DFT results

With r²SCAN, we obtain for Ti2BaO5 (C2) a bulk elastic modulus of 132 GPa.